Calculated properties

MACE-MPA-0+D3(BJ) (machine-learned potential) predicts that Au3 Cs1 Se2 [P-3m1, trigonal] ((10-10)-plane biaxial strain: -2.25%) (remark: without LO-TO splitting) has a highest optical phonon frequency at Γ of 234 1/cm.
GGA-PBE predicts that Ca2 O6 Ta1 Ti1 [I4/m, tetragonal] has an average volume per atom of 12.1 Å^3/atom.
GGA-PBE gives Li2 O4 Ti1 Zn1 [P-6m2, hexagonal] a theoretical energy gap of 0.47 eV.
r²SCAN gives La1 Na1 O6 Zr2 [P4/mmm, tetragonal] (at 16 gigapascals) an average volume per atom of 12.9 Å^3/atom.
GGA-PBEsol gives Nb1 O6 Pb2 Ti1 [P4/mmm, tetragonal] a density of states N(E) averaged over approximately E_F ± 0.2 eV of 0.242 states/eV per atom.
GGA-PBE gives O8 Ti3 W1 [C222, orthorhombic] a magnetization M of 0.12 μB/atom.
r²SCAN gives Al2 Mg3 N4 [C2/c, monoclinic] a hole effective mass m_h* harmonically averaged over directions of 0.806 m0.
GGA-PBE gives Ca1 F4 Pb1 [P4/mmm, tetragonal] a hole effective mass m_h* harmonically averaged over directions of 2.463 m0, a Hill shear modulus of 28.43 GPa, an aggregate Young's modulus Y (VRH) of 75.35 GPa, an elastic stiffness coefficient c11 of 104.2 GPa and an elastic stiffness coefficient c12 of 57.36 GPa.
PBE+U predicts that Cu2 I6 Ni1 O18 [P-1, triclinic] has a unit cell dimension a of 7.561 Å, a unit-cell parameter b of 8.407 Å and a lattice constant c of 8.615 Å.
r²SCAN predicts that Bi1 Ge1 P1 Pb1 [R3m, rhombohedral] has a theoretical energy gap of 0.00 eV.
PBE+D3(BJ) predicts that Sc2 Se1 Te1 [P3m1, trigonal] (uniaxial strain ∥ [1-100]: -2.25%) has a theoretical energy gap of 0.00 eV.
GGA-PBEsol predicts that InGaAl2Se6 [R3] (+2.25% shear strain between [0001] and [1-100]) (remark: doubtful: the gap is so narrow that the bands may be inverted) has a hole effective mass m_h* harmonically averaged over directions of 0.485 m0.
GGA-PBE gives β-NaS [P63/mmc] (at 4 GPa) an electron band mass of 0.54 m0.
SevenNet-l3i5 (machine-learned potential) predicts that Al3 As1 In1 Sb3 [R3m, rhombohedral] has an average volume per atom of 30.1 Å^3/atom.
rev-vdW-DF2 gives Re1 S2 Se2 Ta1 [P-6m2, hexagonal] a density of states N(E) averaged over approximately E_F ± 0.2 eV of 0.738 states/eV per atom.
PET-OMat-S (machine-learned potential) predicts that Ge1 N2 Sn1 [R3m, rhombohedral] (remark: without LO-TO splitting) has a highest optical phonon frequency at Γ of 776 1/cm.